{"formula": "hexagonal Ba3InN3", "sg": "P63/m, no. 176", "xc": "r2SCAN", "shear modulus [GPa]": 27, "Young's modulus [GPa]": 69}